Computed values

Q: What does r²SCAN give for a (010) slab of tantalum pentoxide (Cmmm) (slab thickness = 6.6 Å)?
A: The VBM depth below vacuum is 5.91 eV.

Q: What does HSE06@PBE give for the (11-20) surface of 2H-LiNbS2 (P63/mmc) (8.4 Å film)?
A: The calculated direct gap E_g,dir is 0.540 eV.

Q: What does PBE give for a (100) slab of tin antimonide (I-4m2) (slab thickness = 15.1 Å)?
A: The γ_surf is 0.28 J m-2.

Q: What does PBE give for a neutral native Zr interstitial in SrZrNb₂O₈ (C2) (24-atom host supercell)?
A: The M_tot per cell is 2 Bohr magnetons.